Simulation summary

compound & symmetry & case & theory & remark & result \\
\hline
CCHCHCHCHC on Si-terminated Mo₃Si(110) & - & - & r2SCAN+rVV10//rev-vdW-DF2 & the same calculation in rev-vdW-DF2 missed its lab check & formation energy (against CH4(g) and H2(g)) 7.93 eV \\
β-Si₃N₄(0001) with mixed OH/NH termination (6.0 and 6.0 groups per nm², respectively) & - & reaction O-H* + Ru(EtCp)(NC4H4) → O-Ru(EtCp)* + pyrrole (Ru(EtCp)(NC4H4) = (ethylcyclopentadienyl)(pyrrolyl)ruthenium), in-plane cell area 1.50 nm² & optB88-vdW//r2SCAN+rVV10 & not checked against measurements; the slab has a lower form & reaction energy (from the separated reactants to the adsorbed products) -0.48 eV; reaction energy (from the separated reactants to the separated products) 0.64 eV; desorption energy of the gaseous product 1.12 eV \\
Mo(110) with 8.0 F/nm² on the terrace & - & etch step *MoOF2 + *F → MoOF3(g) (the Mo is an adatom, and takes F from the terrace), 1.12 nm² slab cell & RPBE//r2SCAN+rVV10 & not checked against measurements; a structure isn't fully relaxed; the open-shell product is less sure & desorption energy of the gaseous product 1.55 eV; desorption energy of the gaseous product (from its lowest adsorbed form found) 1.84 eV \\
unsupported 5-cation-layer ZrO₂ (1̄11) slab cleaved from the monoclinic P21/c phase & - & H₂O uptake: 6 per 44 Å² per face & r2SCAN+rVV10 & not checked against measurements & surface stress along the cell's 6.76 Å edge (positive if tensile) 0.95 N/m; surface stress perpendicular to the cell's 6.76 Å edge (positive if tensile) 1.26 N/m; magnitude of the shear surface stress along the cell's 6.76 Å edge 0.04 N/m \\
amorphous ZrSiO₄ network & - & reaction Zr-O + H2O → Zr-OH + H-O of one molecule with one Zr-O bond, one representative scissile bond (2.23 Å), attacked Zr centre bound to 7 O, leaving-group O bound to 4 Zr at 97°, 109° and 140° to the scissile bond & rev-vdW-DF2 on r2SCAN+rVV10 geometries & barely checked against measurements; a learned potential made the glass; other bonds change too; probably about 0.2 eV too low, to judge by coupled cluster on molecules; the search is unsure in glasses with a metal; includes the molecule's move from another atom, where it may react more easily; the attacked bond doesn't fully break & activation barrier (from the molecule's lowest state beside the bond) 1.65 eV \\
cation-codoped polar orthorhombic ZrO₂ containing Al (3.12% of cation sites) and Ta (3.12% of cation sites) & - & fully relaxed, single Zr₃₀AlTaO₆₄ SQS & r2SCAN+rVV10 & not checked against measurements & Hill bulk modulus 202 GPa; Hill shear modulus 105 GPa \\
diamond cubic Si & Fd-3m & Al on Si's site next to N on Si's site, charge -1, spin 1/2, about Cs symmetry, nucleus: Si with 4 Si at 2.35 to 2.36 Å, 3.77 Å from the atom with the most spin & PBEsol on HSE06 geometries & the isotropic part lacks core polarization & isotropic ²⁹Si hyperfine coupling a -26.2 MHz; axial ²⁹Si hyperfine coupling b (A∥ = a + 2b) -3.16 MHz \\
amorphous In-Ga-Zn oxide (In:Ga:Zn = 2:1:2) & - & O atom (bonded to 3 In and 1 Zn; 3.88 Å from the defect) at an O vacancy (charge +2; the missing O was bonded to 1 Ga and 3 Zn; nearest metals Ga at 1.8 Å, Zn at 2.0 Å, Zn at 2.2 Å, Zn at 2.7 Å and In at 3.6 Å) & r2SCAN & such values missed their lab check; a learned potential made the glass & quadrupole coupling C_Q of ¹⁷O 2.08 MHz; field-gradient asymmetry η 0.52 \\
a-HfO₂ with an OH site density of 6.7 sites/nm² & - & reaction OH* + triazole → C2H2N3* + H2O (triazole = 1,2,4-triazole), surface cell area 1.19 nm², p = 10 Pa & transition-state theory on rev-vdW-DF2//r2SCAN+rVV10 & this method missed its lab check on sticking probabilities; a lower path may exist; one patch of a glass that a learned potential made & log10 of the net rate per site in s⁻¹, ignoring competing reactions (150 °C) 3.4; log10 of the net rate per site in s⁻¹, ignoring competing reactions (250 °C) 4.2; log10 of the net rate per site in s⁻¹, ignoring competing reactions (350 °C) 4.0; log10 of the net rate per site in s⁻¹, ignoring competing reactions (450 °C) 3.7 \\
reaction Ru(cymene)(chd)* → Ru(cyclo[C(C(CH3)2)CHCHC(CH3)CHCH])(chd)* + H* on Ru(0001) precovered with 5.7 NH per nm² & - & 1.59 nm² cell, chd: 1,3-cyclohexadiene, cymene: p-cymene & r2SCAN+rVV10//rev-vdW-DF2 & the same calculation in rev-vdW-DF2 missed its lab check on clean surfaces' barriers; the barrier may be too high, as the path starts above the reactants' lowest state & activation barrier from the adsorbed reactant 0.62 eV \\
isolated neutral Rb–Pd atom pair & - & lowest unrestricted SCF solution located & scalar-relativistic r2SCAN & - & expectation value of S² (2.2 Å apart) 0.75; expectation value of S² (2.4 Å apart) 0.76 \\
2H-WSe2 & P63/mmc & N on Se's site next to P on Se's site, 2H polytype, at the measured lattice, charge 0, atom: P with 3 W at 2.40 to 2.43 Å, part of the defect & r2SCAN & - & Bader charge of P (ground state) -0.57 e \\